At the r2SCAN+rVV10 level, non-polar orthorhombic (Pbcn) ZrO2 with Ba on 6.25% of the cation sites and Ta on 12.5% of the cation sites (stress-free, one quasi-random Zr26Ta4Ba2O64 cell) shows an effective coordination number of Ta of 5.6, a mean bond length of Ta of 1.988 Å, an effective coordination number of Zr of 5.8, a mean bond length of Zr of 2.103 Å, an effective coordination number of Ba of 7.3 and a mean bond length of Ba of 2.580 Å.